elementary step SiHBr2* + * → SiBr2* + H* on Mo3Si(110) with Si termination
functional: r²SCAN+rVV10//rev-vdW-DF2
remark: the same calculation in rev-vdW-DF2 missed its lab check
reaction barrier measured from the adsorbed reactant: 0.40 eV

the reaction Ti(NH)Br2* → TiBr2* + NH* on N/Ti-terminated TiN(100)
functional: RPBE//rev-vdW-DF2
remark: the saddle has no imaginary mode on a rigid slab; the barrier may be too low, as DFT didn't follow the whole path
reaction barrier measured from the adsorbed reactant: 2.71 eV

reaction MoO(acac)2(OH)* → MoO2(acac)2* + H* on Mo(110), acac: acetylacetonate
functional: RPBE//rev-vdW-DF2
remark: the program warned about an electronic state
reaction barrier measured from the adsorbed reactant: 1.16 eV

Ta(NH3)Cl4*-to-Ta(HCl)(NH2)Cl3* step on an ε-TaN(10-11) slab terminated by N atoms
functional: r²SCAN+rVV10//rev-vdW-DF2
remark: the same calculation in rev-vdW-DF2 missed its lab check; only an estimate, as no saddle converged; further bonds break past the saddle
reaction barrier measured from the adsorbed reactant: 1.90 eV